crystal; system; functional; remark; potential energy referenced to the undisturbed surface and a distant projectile [eV]
initially bare Si(100), with buckled dimers (p(2×2)), after adding 13.5 F per nm²; one impact of a neutral 35 eV Ar atom, incident along the normal, on a line that passes 0.72 Å from F 1.0 Å above the top and 1.81 Å from Si 0.2 Å below the top, slab at 0 K, at the moment of the greatest force on the projectile; PBEsol on r²SCAN geometries; "not checked against measurements; one trajectory, not a mean"; 11.15
fluorinated monoclinic HfO2(-111), with 18.3 F per nm²; one impact of a neutral 5 eV F atom, incident along the normal, aimed at a point 0.1 Å from the highest Hf atom, on a line that passes 0.54 Å from F 1.8 Å above the top and 0.10 Å from Hf at the top, slab at 0 K, at the moment of the greatest force on the projectile; r2SCAN; "not checked against measurements; one trajectory, not a mean"; 2.34
α-quartz SiO2(0001) with 9.7 geminal silanols per nm², F-substituted at 9.7 OH sites per nm²; one impact of a neutral 25 eV Ar atom, straight down the normal, aimed 1.19 Å off the F atom sitting 1.3 Å above the top and 1.39 Å off the Si atom at the top, slab at 0 K, at the point of strongest force on the projectile; r²SCAN+rVV10 on r²SCAN geometries; "not checked against measurements; one trajectory, not a mean"; 4.99
uncovered alpha-Al2O3(0001) surface; one impact of a neutral 25 eV Ar atom, incident along the normal, on a line that passes 0.74 Å from O 0.1 Å below the top and 1.36 Å from Al at the top, slab at 0 K, at the moment of the greatest force on the projectile; r²SCAN+rVV10 on r²SCAN geometries; "not checked against measurements; one trajectory, not a mean"; 10.83